Simulation summary

| formula | space group | case | method | result |
|---|---|---|---|---|
| Nb4W5 | I4/mmm | - | HSE | mean density of states in a window of roughly ±0.4 eV centred on EF 0.544 states/eV per atom |
| Y2Te3 | Fddd | (001) surface, 19.3 Å film | LDA | computed band-gap energy 0.71 eV |